SrCuMnGe2 (I-4m2), (100) facet, 6.3 Å film | HSE06 | calculated band gap 0.00 eV
AgInSe2 (R3m) | HSE03 | calculated band gap 0.00 eV; vs measured: AgInSe2 (chalcopyrite, I-42d): band gap = 1.24 eV (direct)
In2PSb (Cm) | HSE06 | calculated band gap 0.46 eV
Sr6Se2TeS3 (Cm) | GW (G0W0@r²SCAN) | calculated band gap 3.36 eV
ScMnGe (I4/mmm) | HSE06 | calculated band gap 0.00 eV
HfSn2SiO8 (Immm) | r2SCAN | calculated band gap 2.86 eV
Al5P4Sb (Cm) | HSE06 | calculated band gap 1.26 eV
NbW3CoNi3Ge4 (Pm) | LDA | calculated band gap 0.00 eV
Mg3Y3CuZn2 (P-62m), (10-10) facet, 12.8 Å film | HISS | calculated band gap 0.00 eV
BaSr, slab model of the (001) surface, about 10 Å thick, with La for the outermost Sr | PBEsol+SOC | calculated band gap 0.00 eV
CaVGe3 (P63/mmc), (10-10) facet, 21.3 Å film | HISS | calculated band gap 0.00 eV
Hf3Rh2NiGa3 (P-62m) | PBEsol+DMFT | calculated band gap 0.00 eV
Lu2Pt (Pnma), (010) facet, 4.6 Å film | HSEsol | calculated band gap 0.00 eV
ZrRu (Cmcm) | optPBE-vdW | calculated band gap 0.00 eV
LaRh4Ge2 (P42/mnm), (100) facet, 11.6 Å film | HSE06 | calculated band gap 0.00 eV
Tl2HgGeTe4 (I-42m), (100) facet, 12.5 Å film | HISS+SOC | calculated band gap 1.04 eV
Li2Ba2SbBi (P-6m2) | HSE06 | calculated band gap 1.18 eV
CsCrVCl6 (P312) | HSE06 | calculated band gap 2.08 eV
LiCrBr4 (P2/m), 2D sheet, 2 layers | HISS | calculated band gap 2.91 eV
MgSn2O3 (Pmm2) | HSE06+D3 | calculated band gap 1.32 eV
Ru5Co (R32), (10-10) surface, 6.6 Å film | r2SCAN | calculated band gap 0.00 eV
Ta2Re5 (C2/m) | r2SCAN | calculated band gap 0.00 eV
ZrTi2Sn2Se10 (C2/m), 2D sheet, 2 layers | HISS | calculated band gap 1.08 eV
Cs2TeCl4I2 (I4/mmm), (101) facet, 18.8 Å film | HISS+SOC | calculated band gap 2.66 eV
CdBiS2Cl (C2/m), (010) facet, 7.9 Å film | HSE06 | calculated band gap 2.92 eV
CoPTe (Pca21), (010) facet, 11.6 Å film | LAK | calculated band gap 0.68 eV
Fe3As (Pm-3m), (111) surface, 6.2 Å film | r²SCAN+rVV10 | calculated band gap 0.00 eV
RhAsS (P213), (001) surface, 5.8 Å film | HSE06 | calculated band gap 0.95 eV; vs measured: bulk RhAsS (phase not stated): band gap = 1.2 eV
Pd4Au4Bi, slab model of the (100) surface, about 9 Å thick (on the ordered crystal's own axes) | HISS | calculated band gap 0.00 eV
Pt3Ni4 (R-3m) | r2SCAN | calculated band gap 0.00 eV
CsZnInP2 (C2/m), (100) facet, 13.3 Å film | PBEsol | calculated band gap 0.66 eV
Mg2Zn2TeSe3 (Cm) | WC | calculated band gap 1.07 eV